Calculated properties

- Ca3PbS4 (space group Pmmm, #47): G0W0 from r2SCAN bandgap calculated with G0W0 3.17 eV
- KSbZn (space group P63/mmc, #194), (0001) surface plane: r2SCAN ionization potential (IP) 1.5 eV
- SnGeSi2 (space group I-42d): r2SCAN+rVV10 cell volume per atom 24 Å^3/atom
- ordered AuTe0.5S0.5 (space group Cm, #8), (1 0 0) surface plane: r2SCAN+rVV10 specific surface energy 0.3 J m-2
- CaGaGe (space group P63/mmc, #194): r2SCAN ΔE_f -0.6 eV per atom
- AlS3Y (space group Ama2, #40): r2SCAN+rVV10 E_form of the lowest-energy stoichiometric antisite pair 1.04 eV
- SrZnO2 (space group Pnma), interstitial N: r2SCAN single-atom nitrogen binding energy in the host -3.36 eV, ΔV_rel(N_i) 10.8 Å³, total magnetic moment of the cell with one extra N atom relative to the pristine cell 1 μB
- Ir2O9Sr3 (space group R-3c, #167): r2SCAN cell volume per atom 13 Å^3/atom
- Al4CoCu3 (space group P4/mmm, #123), (1 0 3) surface plane: r2SCAN specific surface energy 1.5 J m-2
- SrAuCd (space group Pnma), (210) surface: r2SCAN specific surface energy 0.6 J m-2
- Ca2Ge3HNaO9 (space group P-1, #2): r2SCAN cell volume per atom 13 Å^3/atom
- As3Ba3OTa (space group Pnma, #62), vanadium at the tantalum position: r2SCAN+rVV10, against HSE06's band edges acceptor ionization energy ΔE_A from the valence band edge 1.42 eV, deepest defect level measured from the nearest band edge 0.22 eV